DFT results

compound	system	theory	remark	core-level In 3d binding-energy shift (relative to its element's mean in the defect-free film) [eV]
non-crystalline InGaZnO4 formed by cooling at 3 kelvin per picosecond	In atom (neighbours O at 2.05, 2.07, 2.08, 2.20 and 2.29 Å; nearest metal Zn at 3.15 Å; 2.67 Å from the defect) at interstitial H (charge +1; as a hydroxyl; nearest metals In at 2.5 Å, In at 2.7 Å, In at 2.7 Å, Zn at 2.7 Å and Ga at 2.7 Å)	r2SCAN ΔSCF	not checked against measurements; a learned potential made the glass; without the cell's charged background, about 0.2 eV higher per unit of positive charge	0.43
amorphous In-Ga-Zn oxide (In:Ga:Zn = 10:1:1)	In atom (with a share of the trapped electrons; neighbours O at 2.08, 2.11, 2.21 and 2.42 Å; nearest metal In at 2.91 Å; 3.49 Å from the defect) at interstitial H (charge -1; as a hydroxyl; nearest metals Ga at 2.4 Å, In at 2.4 Å, Zn at 2.6 Å, In at 2.8 Å and In at 3.1 Å)	r2SCAN ΔSCF	not checked against measurements; a learned potential made the glass; metals trap two of the electrons, and in HSE06 such forms are almost never as stable as charge +1; includes a lasting rearrangement of the glass; without the cell's charged background, about 0.2 eV higher per unit of positive charge	-0.17
amorphous In-Ga-Zn oxide (In:Ga:Zn = 5:1:3)	In atom (with a share of the trapped electrons; neighbours O at 2.17, 2.21 and 2.30 Å; nearest metal In at 2.94 Å; 1.35 Å from the defect) at an O vacancy (charge 0; the missing O was bonded to 2 In and 1 Zn; nearest metals In at 1.4 Å, In at 2.1 Å, Zn at 2.2 Å, In at 3.2 Å and Zn at 3.3 Å)	r2SCAN ΔSCF	not checked against measurements; a learned potential made the glass	0.15
amorphous In2O3	In atom (neighbours O at 2.08, 2.16, 2.17, 2.21 and 2.26 Å; H at 1.98 Å; nearest metal In at 3.30 Å; 1.98 Å from the defect) at an O vacancy holding one H (charge +1; as H on metal; the missing O was bonded to 3 In; nearest metals In at 2.0 Å, In at 2.2 Å, In at 2.5 Å, In at 3.2 Å and In at 3.7 Å)	r2SCAN ΔSCF	not checked against measurements; a learned potential made the glass; without the cell's charged background, about 0.2 eV higher per unit of positive charge	-0.16
amorphous InZnO_x (In/Zn = 1/5)	In atom (with a share of the trapped electrons; neighbours O at 2.19, 2.20, 2.23 and 2.28 Å; nearest metal Zn at 2.91 Å; 1.93 Å from the defect) at an O vacancy (charge 0; the missing O was bonded to 3 In; nearest metals In at 1.8 Å, In at 1.9 Å, In at 2.3 Å, Zn at 3.1 Å and Zn at 3.2 Å)	LAK ΔSCF on r2SCAN geometries	not checked against measurements; a learned potential made the glass	0.05
amorphous In-Zn oxide (In:Zn = 1:1)	In atom (neighbours O at 2.05, 2.07, 2.09 and 2.10 Å; nearest metal Zn at 3.12 Å; 2.29 Å from the defect) at an O vacancy (charge +2; the missing O was bonded to 2 In and 2 Zn; nearest metals Zn at 2.1 Å, In at 2.3 Å, In at 2.5 Å, Zn at 3.0 Å and Zn at 3.1 Å)	HSE06 ΔSCF on r2SCAN geometries	not checked against measurements; a learned potential made the glass; without the cell's charged background, about 0.2 eV higher per unit of positive charge	0.42
amorphous mixed oxide of indium, gallium and zinc in the atomic proportions 2:1:1	In atom (with a share of the trapped electrons; neighbours O at 2.10, 2.11, 2.13 and 2.54 Å; nearest metal In at 2.98 Å; 1.7 Å from the defect) at an O vacancy (charge 0; the missing O was bonded to 4 In; nearest metals In at 1.7 Å, In at 1.9 Å, In at 2.4 Å, In at 2.7 Å and In at 3.6 Å)	LAK ΔSCF on r2SCAN geometries	not checked against measurements; a learned potential made the glass	-0.36
amorphous In-Ga-Zn oxide (In:Ga:Zn = 3:1:2)	In atom (with a share of the trapped electrons; neighbours O at 2.08, 2.16, 2.17 and 2.57 Å; nearest metal Zn at 3.14 Å; 3.02 Å from the defect) at interstitial H (charge -1; as a hydroxyl; nearest metals Zn at 2.5 Å, Ga at 2.9 Å, In at 2.9 Å, Ga at 2.9 Å and In at 3.0 Å)	r2SCAN ΔSCF	not checked against measurements; a learned potential made the glass; it may ionize in a larger cell; metals trap two of the electrons, and in HSE06 such forms are almost never as stable as charge +1; without the cell's charged background, about 0.2 eV higher per unit of positive charge	-0.90
amorphous mixed oxide of indium, gallium and zinc in the atomic proportions 2:1:2	In atom (neighbours O at 2.10, 2.12, 2.13, 2.14 and 2.18 Å; nearest metal Zn at 2.97 Å; 2.17 Å from the defect) at an O vacancy (charge +2; the missing O was bonded to 3 In; nearest metals In at 2.2 Å, In at 2.9 Å, In at 3.0 Å, Zn at 3.1 Å and Ga at 3.6 Å)	HSE06 ΔSCF on r2SCAN geometries	not checked against measurements; a learned potential made the glass; without the cell's charged background, about 0.2 eV higher per unit of positive charge	0.46